Calculated properties

* MeOH adsorbed on hydroxylated monoclinic ZrO2(-111), with 4.5 bridging OH per nm², 0.75 intact molecules per nm²: rev-vdW-DF2//r2SCAN+rVV10 (remark: not checked against measurements; a bond of the surface opens) adsorption energy E_ads (negative = exothermic) -1.22 eV
* NMe3 adsorbed on amorphous SiO2 with 2.1 OSiMe3 and 2.1 OH per nm², 0.69 intact molecules per nm²: HSE06-D3//r2SCAN+rVV10 (remark: not checked against measurements; one small patch, and a learned potential made the glass; the surface is metastable, as it has a lower form) adsorption energy E_ads (negative = exothermic) -0.43 eV
* C2H4 adsorbed on the clean C54 TiSi2(001) surface, 0.64 intact molecules per nm²: optB88-vdW (remark: not checked against measurements; the thin slab distorts; the surface is metastable, as it has a lower form) adsorption energy E_ads (negative = exothermic) -1.46 eV
* TiCl4/monoclinic HfO2(-111) adsorption system, bare surface, 0.76 intact molecules per nm²: RPBE-D3//r2SCAN+rVV10 (remark: not checked against measurements) adsorption energy E_ads (negative = exothermic) -2.26 eV
* PCl3/fluorinated α-Al2O3(0001) (15.3 bridging F nm⁻²), 0.73 intact molecules per nm²: ωB97M-V//r2SCAN+rVV10 (remark: not checked against measurements) adsorption energy E_ads (negative = exothermic) -0.33 eV
* MoOF4 adsorbed on the Mo(110) surface: rev-vdW-DF2 (remark: this method missed its lab check) E_ads (negative if bound) -3.61 eV, formation energy (reference phases: Mo(s), HF(g), H2O(g), H2(g)) -4.86 eV
* Ir(CH2CHCH2)(CO)3 adsorbed on Ir(211) precovered with 5.5 H per nm², 1.82 nm² cell: optB88-vdW//rev-vdW-DF2 (remark: the same calculation in rev-vdW-DF2 missed its lab check on clean surfaces; an adsorbed state may be short-lived; only a state on top of the layer, and a chemisorbed one may have been missed; it may split as it lands) E_ads (negative if bound) -0.67 eV
* TiCl4 on TiN(111) with surface NH groups at full coverage in the next nitrogen lattice positions, 1.08 intact molecules per nm²: r2SCAN+rVV10 (remark: not checked against measurements; an idealized termination) adsorption energy E_ads (negative = exothermic) -1.14 eV
* InCl3 on Si(100)-(2×1) with each dimer atom capped by a single Cl, 0.85 intact molecules per nm²: ωB97M-V//r2SCAN+rVV10 (remark: not checked against measurements; counts from the monomer, though the vapour can be largely dimers) adsorption energy E_ads (negative = exothermic) -0.53 eV
* Si2Cl6 on the (0001) face of β-Si3N4 with surface densities of 6.0 nm⁻² F and 6.0 nm⁻² NH, 0.67 intact molecules per nm²: r2SCAN+rVV10 (remark: not checked against measurements) adsorption energy E_ads (negative = exothermic) -0.59 eV
* SiH4_ad on the Si-terminated (112) facet of tetragonal MoSi2 in the presence of 16.9 preadsorbed silicon atoms per nm², supercell area of 1.24 nm²: r2SCAN+rVV10//rev-vdW-DF2 (remark: the same calculation in rev-vdW-DF2 missed its lab check on clean surfaces; the surface itself rearranges; the layer rearranges into a lower form than its reference; the layer has a lower arrangement that the search missed) E_ads (negative if bound) -0.29 eV, change in adsorption energy relative to the clean surface (positive = weaker binding) -0.07 eV
* B2H6 adsorbed on Ru(0001), with a quarter layer of O in hcp hollows (2×2), coverage 0.99 per nm², intact: vdW-DF2 (remark: not checked against measurements; at best metastable, as a reacted form is lower in r2SCAN+rVV10) adsorption energy E_ads (negative = exothermic) -0.47 eV
* N2 adsorbed on bare θ-TaN(0001), ending in Ta, coverage 1.12 per nm², intact: vdW-DF2 (remark: the same calculation in r2SCAN+rVV10 missed its lab check; the surface is metastable, as it has a lower form) adsorption energy E_ads (negative = exothermic) -1.89 eV
* GaEt3 adsorbed on hydroxylated wurtzite ZnO(0001), with 5.6 bridging OH per nm², 0.92 intact molecules per nm²: HSE06-D3//r2SCAN+rVV10 (remark: not checked against measurements; the slab has an unscreened polarization field; at best metastable, as a reacted form is lower in r2SCAN+rVV10; a bond of the surface opens) adsorption energy E_ads (negative = exothermic) -1.94 eV
* SiH2Cl2 adsorbed on Si-terminated MnP-type RhSi(011) (axes b < a < c): RPBE//rev-vdW-DF2 (remark: the same calculation in rev-vdW-DF2 missed its lab check; some starts fell apart, so it may be short-lived) E_ads (negative if bound) 0.22 eV, formation energy relative to HCl(g), SiH4(g) and H2(g) -1.20 eV
* adsorbed NO on Al/Sc-terminated Al3Sc(111): optB88-vdW//rev-vdW-DF2 (remark: the same calculation in rev-vdW-DF2 missed its lab check) E_ads (negative if bound) -3.31 eV, formation energy relative to NH3(g), H2O(g) and H2(g) 0.79 eV
* NH3 on Ge(111) terminated by one H atom per surface Ge atom, 0.80 intact molecules per nm²: ωB97M-V//r2SCAN+rVV10 (remark: not checked against measurements) adsorption energy E_ads (negative = exothermic) -0.19 eV